Simulation summary

1. bare (111) face of platinum, reaction Ru(tmm)(CO)3 → Ru(tmm)(CO)2* + CO* (Ru(tmm)(CO)3 = tricarbonyl(trimethylenemethane)ruthenium) at a full inhibitor layer of (dimethylamino)trimethylsilane (bound by SiMe3(NMe2) → SiC5H14N* + ½ H2; 1.8 per nm²), less one molecule per cell,, 1.67 nm² supercell, gas pressure 10 Pa: transition-state theory on optB88-vdW//r2SCAN+rVV10 (remark: not checked against measurements; with estimated vibrations) Arrhenius activation energy of the surface reaction starting from the adsorbed state at 250 °C 0.34 eV, log10 of the surface reaction rate constant relative to the adsorbed state, k in s⁻¹, T = 250 °C 9.8, lg(k_rev/s⁻¹), T = 250 °C 9.0, log10(r_fwd / s⁻¹) per site at 250 °C, reverse reaction neglected 4.2
2. reaction Co(iPr-amd)2* + O* → Co(iPr-amd)* + CH3CH(CH3)NC(CH3)(O)NCH(CH3)CH3* on Co(0001), iPr-amd: N,N'-diisopropylacetamidinate: harmonic transition-state theory on RPBE//rev-vdW-DF2 (remark: the barrier may be far too high, as the path may not begin at the reactant's lowest pose; only an estimate, as no saddle converged) log₁₀(k1/s⁻¹), forward step, per site with θ = 1 for each adsorbed reactant, T = 200 °C -31.1, log₁₀(k1/s⁻¹), forward step, per site with θ = 1 for each adsorbed reactant, T = 300 °C -23.8, log₁₀(k1/s⁻¹), forward step, per site with θ = 1 for each adsorbed reactant, T = 400 °C -18.7, lg(k_rev/s⁻¹) at 300 °C, site-normalised, unit coverages -15.4
3. SH⁻ + TeCl fragmentation channel in DEA to gaseous TeCl(SH): B2GP-PLYP-D3(BJ)//ωB97X-D3(BJ) (remark: not checked against measurements) thermochemical onset at 0 K 0.00 eV
4. one Hf atom on suspended single-layer 1H-MoS2 with a vacancy cluster of one Mo plus its six nearest-neighbour S atoms: rev-vdW-DF2 on r2SCAN+rVV10 geometries (remark: the same calculation in r2SCAN+rVV10 missed its lab check; may not be converged; the empty opening is metastable) relative energy of the permeation transition state (reference: isolated atom) -8.62 eV, energy of the penetration transition state referenced to the adatom on the pristine sheet -6.00 eV
5. the transition state of the gas-phase reaction Si(CH3)2(N(CH3)2)2 + Si(OCH3)(OSiH3)3 → Si(CH3)2(OCH3)(N(CH3)2) + Si(OSiH3)3(N(CH3)2), singlet path; second reactant: a molecular model of a methoxy group; surface modeled: silica: ωB97X-D3(BJ) bond-breaking Si···N distance 2.03 Å, Mayer bond index of the breaking Si···N bond 0.62, bond-breaking Si···O distance 1.84 Å, Mayer bond index of the breaking Si···O bond 0.70, Si-O distance (forming bond) 1.89 Å, Mayer bond order of the developing silicon–oxygen bond 0.59
6. bare, unpassivated NiSi(010) (space group No. 62, Pnma setting, b shortest), C atom (bonded to O and 2 C, and to Si of the surface) of intact adsorbed acetone, adsorption density 0.89 nm⁻²: r2SCAN+rVV10 (remark: the thin slab distorts; the surface is metastable, as it has a lower form) bond length d(C-O) 1.45 Å, d(C–C) 1.52 Å, d(C–Si_surf) 2.00 Å, vertical offset Δz from the highest non-H atom of the pre-adsorption surface 1.8 Å
7. a Si dangling bond (backed by three Si) near the interface of HfO2 on Si(001), 0.7 Å into the Si from interface 2, the lower (001) face of Si against HfO2, total charge 0, reaction: Si• + NH3 → Si-NH2 + H: r2SCAN+rVV10 (remark: one path at one site in one model; the released atom ends up bonded, not free; not checked against measurements) IS energy referenced to the separated reactants, neutral dangling bond and gas-phase NH3 -1.03 eV, relative energy of the final state (zero: separated neutral dangling bond and NH3 gas molecule) -1.09 eV
8. electron-impact cracking of SiHFCl gas to SiHCl⁺ + F + 2e⁻: r2SCAN-D4//ωB97X-D3(BJ) (remark: not checked against measurements) thermochemical onset at 0 K 14.28 eV